Calculated properties

Task: estimate the HSE result for tetragonal CuZnAl2Si3BN8 [P-4].
Answer: volume 9.4 Å³ per atom

Q: What does r2SCAN+rVV10 give for cubic Cs3Ga7Si6Sb4 [F-43m]?
A: The shear modulus is 46 GPa and the Young's modulus is 107 GPa.